DFT results

1. PrZn11 (#141): r2SCAN real part of the dielectric function at 633 nm 2.6, imaginary relative permittivity (2nk) at 633 nm 46
2. Nb5Cr4Mn (P4/mmm): r2SCAN real part of the dielectric function at 633 nm 12, imaginary relative permittivity (2nk) at 633 nm 31
3. Mo2C (#164): r2SCAN real part of the dielectric function at 633 nm -2.4, imaginary relative permittivity (2nk) at 633 nm 28
4. Hf3C2 (#70): r2SCAN real part of the dielectric function at 633 nm 2.9, imaginary relative permittivity (2nk) at 633 nm 16
5. Zr5Ge2 (#15): r2SCAN real part of the dielectric function at 633 nm 2.6, imaginary relative permittivity (2nk) at 633 nm 19
6. TiPd2CuAu (P21/m): r2SCAN real part of the dielectric function at 633 nm 4.5, imaginary relative permittivity (2nk) at 633 nm 29
7. Y2NiRhAl (#44): r2SCAN real part of the dielectric function at 633 nm -3.3, imaginary relative permittivity (2nk) at 633 nm 16
8. Ti3WGa2 (#123): r2SCAN real part of the dielectric function at 633 nm 8.1, imaginary relative permittivity (2nk) at 633 nm 27
9. ordered Hf0.5Ti0.5Ni2 (#216): r2SCAN real part of the dielectric function at 633 nm -15, imaginary relative permittivity (2nk) at 633 nm 28
10. CaPd4Cu2 (#139): r2SCAN real part of the dielectric function at 633 nm -2.3, imaginary relative permittivity (2nk) at 633 nm 15
11. Sc4NiPd2Zn (#166): r2SCAN real part of the dielectric function at 633 nm -2.8, imaginary relative permittivity (2nk) at 633 nm 7.6
12. Sc4AgAu5 (#123): r2SCAN real part of the dielectric function at 633 nm -3.4, imaginary relative permittivity (2nk) at 633 nm 9.8